According to harmonic transition-state theory on r2SCAN+rVV10//rev-vdW-DF2, CH3C* → CH2C* + H* on Si/Ti-terminated Ti5Si3(0001) (remark: the same calculation in rev-vdW-DF2 missed its lab check on barriers; run without spin, with rev-vdW-DF2's change with spin added; the program warned about an electronic state; an adsorbed atom has sunk below the surface; the barrier may be too low, as DFT didn't follow the whole path) has a log10 of the backward rate constant in s⁻¹ (300 °C, per site at unit coverages) of -2.8.

According to harmonic transition-state theory on rev-vdW-DF2, N2O* dissociation to NO* + N* on Cl/Mo(110) with 8.9 Cl atoms/nm² (surface cell area 1.12 nm²) (remark: this method missed its lab check on clean surfaces' barriers; the layer rearranges into a higher form than its reference, and a lower one may exist) has a log10 of the backward rate constant in s⁻¹ (300 °C, per site at unit coverages) of -4.3 and a log10 of the reaction probability per collision from the gas (300 °C, if the layer doesn't block it) of 0.0.

According to harmonic transition-state theory on rev-vdW-DF2, the reaction Al(CH3)3* + ZrI4* → Al(CH3)3I* + ZrI3* on Al-terminated D023-ZrAl3(110) (remark: this method missed its lab check on barriers; an adsorbate has partly split; close to its periodic image, so may depend on the cell's size; the path's real top is probably higher; only an estimate, as no saddle converged) has a log10 of the backward rate constant in s⁻¹ (300 °C, per site at unit coverages) of 1.0.

At the harmonic transition-state theory on r2SCAN+rVV10//rev-vdW-DF2 level, the reaction Ru(cyclo[CH2CHCHCHCHCH])(PhEt)* → Ru(PhEt)* + cyclo[CH2CHCHCHCHCH]* on Ru(10-11) (PhEt: ethylbenzene) (remark: the same calculation in rev-vdW-DF2 missed its lab check on barriers; the saddle is mainly another motion than the bond's breaking) shows a log10 of the backward rate constant in s⁻¹ (300 °C, per site at unit coverages) of 9.7.

According to harmonic transition-state theory on RPBE//rev-vdW-DF2, the reaction Ir(EtCp)(chd)* + O* → Ir(cyclo[C(CHCH3)CHCHCHCH])(chd)* + OH* on Ir(111) (chd: 1,3-cyclohexadiene) (remark: an adsorbate's ring lies on the surface, and has nearly left its metal) has a log10 of the backward rate constant in s⁻¹ (300 °C, per site at unit coverages) of -3.8.

At the harmonic transition-state theory on rev-vdW-DF2 level, HCHO* dissociation to HCO* + H* on F/Rh(111) with 11.9 F atoms/nm² (surface cell area 1.01 nm²) (remark: this method missed its lab check on clean surfaces' barriers; an adsorbed state may be short-lived; the barrier may be too high, as the path starts above the reactants' lowest state; only an estimate, as no saddle converged) shows a log10 of the backward rate constant in s⁻¹ (300 °C, per site at unit coverages) of 11.2.

According to harmonic transition-state theory on RPBE//rev-vdW-DF2, the reaction SiH3SiH2SiH2* → SiH3SiH2* + SiH2* on Mo/Si-terminated tetragonal MoSi2(110) (remark: an adsorbate has partly split) has a log10 of the backward rate constant in s⁻¹ (300 °C, per site at unit coverages) of 7.7.

At the harmonic transition-state theory on RPBE//rev-vdW-DF2 level, the reaction Pt(MeCp)(CH3)3* + O* → Pt(cyclo[C(CH2)CHCHCHCH])(CH3)3* + OH* on Pt(111) (remark: an adsorbate's ring lies on the surface, and has nearly left its metal) shows a log10 of the backward rate constant in s⁻¹ (300 °C, per site at unit coverages) of 6.0.

At the harmonic transition-state theory on RPBE//rev-vdW-DF2 level, the reaction cyclo[C(CCH3)CHCHCHCH]* → cyclo[C(CCH2)CHCHCHCH]* + H* on Co/Si-terminated CoSi2(110) shows a log10 of the backward rate constant in s⁻¹ (300 °C, per site at unit coverages) of 10.8.

At the harmonic transition-state theory on r2SCAN+rVV10//rev-vdW-DF2 level, NiCl2* → NiCl* + Cl* on Al/Ni-terminated NiAl(110) with 7.5 Cl per nm² already adsorbed (surface cell area 0.94 nm²) (remark: the same calculation in rev-vdW-DF2 missed its lab check on clean surfaces' barriers; the saddle has no imaginary mode on a rigid slab; the layer rearranges into a higher form than its reference, and a lower one may exist) shows a log10 of the backward rate constant in s⁻¹ (300 °C, per site at unit coverages) of 2.4 and a log10 of the reaction probability per collision from the gas (300 °C, if the layer doesn't block it) of 0.0.

At the harmonic transition-state theory on RPBE//rev-vdW-DF2 level, the elementary step SiH3Cl* → SiH2Cl* + H* on the Co/Si-terminated CoSi(100) surface precovered by 1.3 iPr-amd nm⁻² (1.56 nm² cell, iPr-amd: N,N'-diisopropylacetamidinate) shows a log10 of the backward rate constant in s⁻¹ (300 °C, per site at unit coverages) of 7.6 and a log10 of the reaction probability per collision from the gas (300 °C, if the layer doesn't block it) of -2.8.

At the harmonic transition-state theory on rev-vdW-DF2 level, the splitting of surface-bound SiClI3 into surface-bound SiClI2 and one iodine adatom on the nickel/silicon-terminated (010) face of NiSi (b the shortest axis, c the longest) (remark: this method missed its lab check on barriers; it probably has a faster way to split; no saddle, as the path falls straight to the products; a reactant or product has no intact minimum) shows a log10 of the backward rate constant in s⁻¹ (300 °C, per site at unit coverages) of 3.8.

At the harmonic transition-state theory on optB88-vdW//rev-vdW-DF2 level, the reaction HfF* + H* → Hf* + HF* on Si-terminated HfSi(210) (axes b < c < a) (remark: the same calculation in rev-vdW-DF2 missed its lab check on barriers) shows a log10 of the backward rate constant in s⁻¹ (300 °C, per site at unit coverages) of 10.5.

According to harmonic transition-state theory on optB88-vdW//rev-vdW-DF2, TaBr* → Ta* + Br* on Al-terminated Al3Ta(110) with 6.5 Al/nm² preadsorbed (surface cell area 1.4 nm²) (remark: the same calculation in rev-vdW-DF2 missed its lab check on clean surfaces' barriers; an adsorbed state may be short-lived; the barrier may be too high, as the path starts above the reactants' lowest state; the surface itself rearranges) has a log10 of the backward rate constant in s⁻¹ (300 °C, per site at unit coverages) of 10.2.

According to harmonic transition-state theory on r2SCAN+rVV10//rev-vdW-DF2, the reaction SiH3CH3* → SiH2CH3* + H* on Si-terminated TaSi2(10-12) precovered with 3.9 N(CH3)2 per nm² (surface cell area 1.53 nm²) (remark: the same calculation in rev-vdW-DF2 missed its lab check on clean surfaces' barriers; the surface itself rearranges; the layer rearranges into a higher form than its reference, and a lower one may exist; getting through the layer probably has a higher barrier) has a log10 of the backward rate constant in s⁻¹ (300 °C, per site at unit coverages) of 4.7 and a log10 of the reaction probability per collision from the gas (300 °C, if the layer doesn't block it) of -1.1.

At the harmonic transition-state theory on optB88-vdW//rev-vdW-DF2 level, the reaction Co(CH3C(CH2)CH3)(tmeda)Cl* → Co(tmeda)Cl* + CH3C(CH2)CH3* on Al/Co-terminated CoAl(110) (tmeda: tetramethylethylenediamine) (remark: the same calculation in rev-vdW-DF2 missed its lab check on barriers) shows a log10 of the backward rate constant in s⁻¹ (300 °C, per site at unit coverages) of 0.1.